crystal; case; functional; remark; electric quadrupole coupling constant C_Q of the O-17 nucleus [MHz]
reduced-density amorphous InGaZnO₄ (ρ = 5.24 g cm⁻³); O atom (bonded to 3 In at 2.06 to 2.13 Å), pristine, quenched model 3; r2SCAN with semicore states; "such values missed their lab check; a learned potential made the glass; the sign means little, as η is near 1"; 4.95